First-principles data

## alpha-MnMoO4 (space group C2/m)
r²SCAN+U results
density ρ: 4.14 g/cm3
energy relative to competing phases: 18 meV/atom
observed: density = 4.05 g/cm³ (α, 297 K, pycnometry)

## Ni10Pd5In5N3 (nickel palladium indium nitride) (space group P4/mmm), compare: mixture
BEEF-vdW results
BEEF-vdW formation energy: -0.138 eV atom⁻¹
Bayesian error estimate for the energy of formation (BEEF-vdW): 0.076 eV atom⁻¹
spread of ΔE = E − E(competing-phase mixture): 29 meV/atom
share of ensemble functionals that energetically favor it over the mixture of competing phases: 2 %

## Ca2Cd15Al2Si6O32 (space group P-1)
r2SCAN results
net magnetization: 0.00 μB per atom

## GeMo2Te4Cl2 (space group P-3m1), Cu incorporated on the Ge sublattice
the study of a defect (r²SCAN+rVV10, against HSE06's band edges) results
defect formation energy for a midgap Fermi level, minimized over the allowed atomic chemical potentials: -1.61 eV

## MgSc6Hf(AsO4)8(110) surface (space group I-42m)
r2SCAN results
γ_surf: 0.71 J/m2

## Lu-Ni-In compound LuNiIn2 (space group Cmcm), (170) surface plane, ISPIN = 1
r2SCAN results
E_vac − E_F: 3.65 eV

## La2Po2O7 (space group Fd-3m)
r2SCAN results
shear modulus μ: 67 GPa
tensile modulus: 172 GPa

## Zn2BeS3 (zinc beryllium sulfide) (space group Cc)
r²SCAN+rVV10 results
density ρ: 3.72 g/cm3
energy relative to competing phases: 20 meV/atom
cohesion energy: 3.79 eV atom⁻¹